Computed values

Within transition-state theory on ωB97M-V//r2SCAN+rVV10, the reaction O-H* + Ru(EtCp)2 → O-Ru(EtCp)* + EtCpH (Ru(EtCp)2 = bis(ethylcyclopentadienyl)ruthenium) at a full inhibitor layer of 1,3-dimethylimidazol-2-ylidene (bound by IMe + H* → C5H9N2*; 0.7 per nm²) on amorphous SiO2 with 4.1 OH per nm² (1.45 nm² cell, gas at 10 Pa) (remark: not checked against measurements; one patch of a glass that a learned potential made; the product can fall back, so it assumes a further step that takes 1 s; the slab has a lower form; with estimated vibrations) is found to have a base-10 logarithm of the per-site net rate in s⁻¹ at 150 °C, assuming no competing reactions of -21.2, a base-10 logarithm of the per-site net rate in s⁻¹ at 250 °C, assuming no competing reactions of -17.9 and a base-10 logarithm of the per-site net rate in s⁻¹ at 350 °C, assuming no competing reactions of -14.9.